Calculated properties

Q: What does HSE06@PBE give for orthorhombic ordered Hf0.25Zr0.75O2 (space group Amm2, orthorhombic) (-3% (001) biaxial strain)?
A: The theoretical band gap is 6.41 eV.